Calculated properties

At the r2SCAN+U+rVV10 level, orthorhombic F7FeGe (Imma) shows a largest atomic magnetic moment of 4.09 Bohr magnetons, a magnetization of 0.00 T and an E(lowest non-FM order) − E(FM) of -44 meV per magnetic atom.